trigonal PtPd<sub>2</sub>Te<sub>6</sub> (P-3m1), V<sub>Pt</sub>[0] defect, 36-atom cell, from the pure elements
functional: GGA-PBEsol
formation energy E<sub>f</sub>: 1.82 eV

orthorhombic InAl<sub>3</sub>PSb<sub>3</sub> (Pmm2), V<sub>Sb</sub>[0] defect (site 3 of 3), 32-atom cell, from the pure elements
functional: PBEsol+D3
remark: doubtful: it includes the strain energy of another functional's geometry
formation energy E<sub>f</sub>: 3.56 eV